* HfGeSi2O8 in P3, no. 143, biaxially strained by +0.8% in the (0001) plane: DFT-r2SCAN lattice constant a 5.322 Å, lattice constant c 9.227 Å, density 3.194 g/cm³, mean distance to the nearest neighbour 1.650 Å, shortest distance from Hf to its first shell of neighbours 1.924 Å, longest distance from Hf to its first shell of neighbours 1.935 Å
* ScPd6Sb (scandium palladium antimonide) in P4/mmm, no. 123, biaxially strained by +2.4% in the (100) plane: DFT-r2SCAN volume 16.4 Å³/atom
* Be4ZnTe5 (beryllium zinc telluride) in R-3m, no. 166: OFR2 (remark: doubtful: it includes the strain energy of another functional's geometry) energy of formation 0.02 eV/atom
* TaFeIrNi intermetallic in Pmmm, no. 47: DFT-r2SCAN (remark: without LO-TO splitting) top optical phonon 252 cm-1